Computed values

[LDA] Bi2Si2O7 (space group Fd-3m, no. 227) (remark: doubtful: it includes the strain energy of another functional's geometry): formation energy per atom = -2.29 eV atom⁻¹
[TM] NiTa2Si2 (space group P4/mbm, no. 127): formation energy per atom = -0.57 eV atom⁻¹
[PET-OMat-S (machine-learned potential)] Sc2Ir2Zn (space group Immm): formation energy per atom = -0.79 eV atom⁻¹
[r²SCAN+D3(BJ)] Sn3S2Se2Te2 (space group P3m1, no. 156): formation energy per atom = -0.33 eV atom⁻¹
[LDA+SOC] Ta3Mo5 (space group P4/mmm): formation energy per atom = -0.19 eV atom⁻¹
[PBEsol] Cu3AuIn5Sn3 (space group Cm): formation energy per atom = -0.08 eV atom⁻¹
[vdW-DF] CaZn3O4 (space group P1), P1 order with 42% unlike pairs: formation energy per atom = -2.02 eV atom⁻¹
[r²SCAN] Hf3As4 (space group C2/m, no. 12): formation energy per atom = -1.00 eV atom⁻¹
[PET-OMAD-S (machine-learned potential)] In5AlN4Sb2 (space group P3m1): formation energy per atom = -0.12 eV atom⁻¹
[PBEsol] Cd3SnZnSe5 (space group R3m): formation energy per atom = -0.45 eV atom⁻¹
[r²SCAN] Zn6PtNiRh4 (space group I4/mmm, no. 139): formation energy per atom = -0.44 eV atom⁻¹
[HSE06] BiCsH (space group C2/m, no. 12): formation energy per atom = -0.20 eV atom⁻¹